Simulation summary

We ran r2SCAN+rVV10 on a Ru atom (in ORu; bonded to O, and to 2 Ta of the surface) of reacted RuO4 (split into ORu (on Ta) and 3 × O (on Ta)) on bare Ta(110) surface (coverage 0.81 per nm²) (remark: other products may be lower) and found that its length of the Ru–O bond is 1.97 Å, its shortest Ru–Ta bond length to the surface is 2.36 Å, its d<sub>max</sub>(Ru–Ta) to the surface is 2.52 Å and its vertical position with respect to the top non-H surface atom prior to adsorption is 1.7 Å.